DFT results

When NiS2O7 (space group P21/c) is calculated with r2SCAN+U, the mass density is 2.74 g cm⁻³ and the decomposition energy ΔEd (compound minus competing phases) is 12 meV per atom.
We ran r2SCAN+rVV10 on Sn2(BF4)F3 (space group P213) and found that its mass density is 3.81 g cm⁻³, its decomposition energy ΔEd (compound minus competing phases) is 25 meV per atom and its cohesive energy is 4.65 eV atom⁻¹.
We ran r²SCAN on Ti3W4C7 (space group P63/mmc) and found that its mass density is 11.18 g cm⁻³, its decomposition energy ΔEd (compound minus competing phases) is 17 meV per atom, its cohesive energy is 7.62 eV atom⁻¹ and its DOS at the Fermi level is 0.06 per eV per atom.
When YAl15N16 (space group P-42m) is calculated with r²SCAN, the mass density is 3.44 g cm⁻³, the decomposition energy ΔEd (compound minus competing phases) is 96 meV per atom and the cohesive energy is 5.76 eV atom⁻¹.
We ran r2SCAN+rVV10 on trirutile-type Al2TeO6 and found that its mass density is 5.37 g cm⁻³, its decomposition energy ΔEd (compound minus competing phases) is -132 meV per atom and its cohesive energy is 5.46 eV atom⁻¹.
When Ag16ZnIn15Se16S15At (space group P1) is calculated with HSEsol, the mass density is 5.55 g cm⁻³ and the decomposition energy ΔEd (compound minus competing phases) is 18 meV per atom.
When Ba35GdInGe15O4 (space group Pm) is calculated with r²SCAN, the mass density is 5.10 g cm⁻³, the decomposition energy ΔEd (compound minus competing phases) is 54 meV per atom, the cohesive energy is 3.54 eV atom⁻¹ and the DOS at the Fermi level is 0.00 per eV per atom.
We ran r2SCAN+rVV10 on K3RaSrBi3S8 (space group R-3m) and found that its mass density is 4.87 g cm⁻³, its decomposition energy ΔEd (compound minus competing phases) is 10 meV per atom and its cohesive energy is 3.72 eV atom⁻¹.
We ran r²SCAN on CsZr11Al3Sb2 (space group P4/mmm) and found that its mass density is 5.71 g cm⁻³, its decomposition energy ΔEd (compound minus competing phases) is 143 meV per atom, its cohesive energy is 5.01 eV atom⁻¹ and its DOS at the Fermi level is 0.74 per eV per atom.
When Sr2MgOsSi2 (space group P4/nmm) is calculated with GGA-PBEsol, the mass density is 5.28 g cm⁻³, the decomposition energy ΔEd (compound minus competing phases) is 19 meV per atom and the DOS at the Fermi level is 0.22 per eV per atom.
We ran r²SCAN on Tl2Sc4N3 (space group P-3m1) and found that its mass density is 7.50 g cm⁻³, its decomposition energy ΔEd (compound minus competing phases) is 73 meV per atom, its cohesive energy is 5.32 eV atom⁻¹ and its DOS at the Fermi level is 0.39 per eV per atom.
We ran r2SCAN+rVV10 on BaPbZr2S6 (space group P21/m) and found that its mass density is 4.95 g cm⁻³ and its cohesive energy is 5.29 eV atom⁻¹.
When Li2PaI6 (space group Pnma) is calculated with r2SCAN+rVV10, the mass density is 5.09 g cm⁻³, the decomposition energy ΔEd (compound minus competing phases) is 14 meV per atom and the cohesive energy is 3.34 eV atom⁻¹.
When Ti2V2Mo6ZnGe3C8 (space group Aem2) is calculated with r²SCAN, the mass density is 7.45 g cm⁻³ and the DOS at the Fermi level is 0.31 per eV per atom.
We ran r²SCAN on Fe5Pt3 (space group P4/mmm) and found that its mass density is 13.60 g cm⁻³, its cohesive energy is 5.17 eV atom⁻¹ and its DOS at the Fermi level is 0.611 per eV per atom.
When CsSrCaLaMg8Al8N16 (space group I-4) is calculated with r²SCAN, the mass density is 3.81 g cm⁻³, the decomposition energy ΔEd (compound minus competing phases) is 12 meV per atom and the cohesive energy is 4.79 eV atom⁻¹.
When Ti15Ga5Sn4 (space group I4/mcm) is calculated with r²SCAN, the mass density is 6.13 g cm⁻³, the decomposition energy ΔEd (compound minus competing phases) is 8 meV per atom, the cohesive energy is 4.53 eV atom⁻¹ and the DOS at the Fermi level is 0.65 per eV per atom.
We ran r²SCAN on K2MnPt9Si5 (space group C2) and found that its mass density is 10.59 g cm⁻³, its decomposition energy ΔEd (compound minus competing phases) is 55 meV per atom, its cohesive energy is 5.34 eV atom⁻¹ and its DOS at the Fermi level is 0.24 per eV per atom.
We ran r2SCAN+rVV10 on Zn2BeTe3 (space group Cc) and found that its mass density is 5.55 g cm⁻³, its decomposition energy ΔEd (compound minus competing phases) is 7 meV per atom and its cohesive energy is 2.96 eV atom⁻¹.
We ran r²SCAN on MoTc2B (space group Cmcm) and found that its mass density is 10.18 g cm⁻³, its decomposition energy ΔEd (compound minus competing phases) is -35 meV per atom, its cohesive energy is 6.41 eV atom⁻¹ and its DOS at the Fermi level is 0.51 per eV per atom.
When FeTi5Sn2O16 (space group Pmmm) is calculated with r2SCAN+U, the mass density is 5.03 g cm⁻³ and the decomposition energy ΔEd (compound minus competing phases) is 60 meV per atom.
We ran r2SCAN+rVV10 on La3NTe3 (space group Cmce) and found that its mass density is 6.30 g cm⁻³ and its cohesive energy is 5.48 eV atom⁻¹.
When Sc6FePd2 (space group P-62m) is calculated with r²SCAN, the mass density is 4.92 g cm⁻³, the decomposition energy ΔEd (compound minus competing phases) is 81 meV per atom, the cohesive energy is 4.50 eV atom⁻¹ and the DOS at the Fermi level is 1.05 per eV per atom.
We ran rev-vdW-DF2 on Cu2SeI (space group R3m) and found that its mass density is 5.82 g cm⁻³, its decomposition energy ΔEd (compound minus competing phases) is 27 meV per atom and its DOS at the Fermi level is 0.56 per eV per atom.